At the DFT (r2SCAN) level, an O atom (bonded to 2 In, 1 Ga and 1 Zn; 3.46 Å from the defect) at interstitial H (charge -1; as H on metal; nearest metals Zn at 1.6 Å, Zn at 1.7 Å, In at 3.2 Å, In at 3.2 Å and Ga at 3.3 Å) in amorphous InGaZnO4 (remark: such values missed their lab check; a learned potential made the glass; usually not the lowest form at this charge) shows a C_Q(¹⁷O) of -1.77 MHz and a quadrupole asymmetry parameter η of 0.75. At the binary-encounter-Bethe (BEB) theory on Hartree-Fock orbitals with an ωB97M-V threshold level, gaseous ReO2Me (name: methyldioxorhenium) (remark: not checked against measurements; Hartree-Fock's electronic state may differ from DFT's) shows a Maxwellian electron-impact ionization rate coefficient at Te = 2 eV of 1.9e-16 m³/s, a Maxwellian electron-impact ionization rate coefficient at Te = 3 eV of 1.5e-15 m³/s, a Maxwellian electron-impact ionization rate coefficient at Te = 5 eV of 1e-14 m³/s and a Maxwellian electron-impact ionization rate coefficient at Te = 10 eV of 5.8e-14 m³/s. According to rev-vdW-DF2, a substitutional nickel impurity on a host site 0.8 Å below the stepped (10-15) face of ruthenium has a Ni height above the topmost atoms of the clean surface of -0.77 Å, a Ni off-centering distance of 0.04 Å, a shortest Ni–Ru distance of 2.57 Å, an AIM atomic charge q_Ni of -0.01 e and a maximum relaxation distance of any host atom of 0.05 Å. According to rev-vdW-DF2//r2SCAN+rVV10, the reaction PH3(g) + H* → PH2* + H2(g) (exchange with a surface group; the molecule's H atom bonds to the surface group's H atom, and the rest of the molecule stays on the surface) at a surface P atom on H-passivated GaP(001) with a 2×2 reconstruction (one hydrogen bonded to each dimer, in-plane cell area 1.18 nm²) (remark: not checked against measurements) has a forward reaction barrier from the adsorbed state of 1.80 eV, an ETS − E(separated reactants) of 1.52 eV, a ΔE‡_rev (adsorbed products) of 1.30 eV and an Ea,overall incl. desorption (largest energy increase from any state to a later one) of 1.80 eV. According to transition-state theory on rev-vdW-DF2//r2SCAN+rVV10, the reaction Ru(EtCp)2 → C14H17Ru* + H* (by C-H scission; Ru(EtCp)2 = bis(ethylcyclopentadienyl)ruthenium) at a full inhibitor layer of (dimethylamino)trimethylsilane (bound by SiMe3(NMe2) → SiC5H14N* + ½ H2; 2.0 per nm²) on clean tungsten (110) surface (surface cell area 1.48 nm², p = 10 Pa) (remark: not checked against measurements; assumes that the H is carried off; the inhibitors move aside, over an unknown barrier; with estimated vibrations) has a lg(r_net / s⁻¹) per site, competing pathways excluded, T = 150 °C of -10.9, a lg(r_net / s⁻¹) per site, competing pathways excluded, T = 250 °C of -9.2 and a lg(r_net / s⁻¹) per site, competing pathways excluded, T = 350 °C of -8.0. At the PBE0-D3(BJ)//ωB97X-D3(BJ) level, the gas-phase ligand exchange ScBr3 + Al(CH3)2Cl → ScBr2Cl + Al(CH3)2Br (remark: not checked against measurements) shows a ΔrH(298 K) of 1.2 kJ/mol. At the r2SCAN+rVV10 level, the reaction O-H* + InCl3 → O-InCl2* + HCl (first ligand exchange) on α-cristobalite SiO2(101) surface with 4.9 single silanol groups/nm² (1.63 nm² surface cell) shows a slab HOMO energy vs. vacuum before reaction of -8.31 eV, an E_LUMO of the slab vs. vacuum (before the step) of -1.59 eV and an outward dipole change Δμ per cell (TS − initial surface) of -0.42 e Å. According to r2SCAN+rVV10, the reaction Si-H* + SiMe3(NMe2) → Si-SiMe3* + HNMe2 (SiMe3(NMe2) = (dimethylamino)trimethylsilane) on Si(110) surface with each topmost Si atom capped by one hydrogen atom (1.25 nm² surface unit cell) has a length of the new Si-Si bond in the product of 2.41 Å. According to RPBE//rev-vdW-DF2, WOF4 adsorbed on Si-terminated tetragonal WSi2(112) (remark: the same calculation in rev-vdW-DF2 missed its lab check) has an Ead (negative = bound) of -0.02 eV and a ΔEf [W(s), HF(g), H2O(g), H2(g) reference] of -2.09 eV. According to r2SCAN+rVV10, Ru(0001) under a methylated silica monolayer that faces it with 2 metal-bound oxygens and 2 hydroxyl groups per Si8O12 cell (low-k dielectric model) (remark: not checked against measurements; an idealized interface) has an energy gained as the hydroxylated monolayer bonds to the metal and releases H2 (positive if favorable) of 0.581 J/m². According to B2GP-PLYP-D3(BJ)//ωB97X-D3(BJ), the gas-phase dissociative ionization e⁻ + TMCTS → C4H15O4Si4⁺ (SMILES C[Si]1O[SiH](C)O[SiH](C)O[SiH](C)O1) + H + 2 e⁻ (parent molecule: 2,4,6,8-tetramethylcyclotetrasiloxane) (remark: not checked against measurements) has a thermochemical threshold at 0 K of 9.67 eV. At the r2SCAN-D4//ωB97X-D3(BJ) level, the gas-phase ion-pair formation e⁻ + MoCp(CO) → MoCp⁻ + CO⁺ + e⁻ (remark: not checked against measurements; a ground state's spin is unsure) shows a thermochemical threshold at 0 K of 15.16 eV.